First-principles data

| formula | theory | remark | result |
|---|---|---|---|
| gas-phase reaction Hf(CF3)(OMe)3 → Hf(OMe)3 + CF3 | a collision-limit estimate on r2SCAN-D4//PBE0-D3(BJ) | not checked against measurements | log10 k∞ (s⁻¹), upper bound, 200 °C -14.2; log10 k∞ (s⁻¹), upper bound, 300 °C -8.3; log10 k∞ (s⁻¹), upper bound, 400 °C -4.1 |
| gas-phase reaction [Sr(OMe)2]2 → 2 Sr(OMe)2 | a collision-limit estimate on ωB97M(2)//PBE0-D3(BJ) | not checked against measurements | log10 k∞ (s⁻¹), upper bound, 300 °C -2.4; log10 k∞ (s⁻¹), upper bound, 400 °C 0.9 |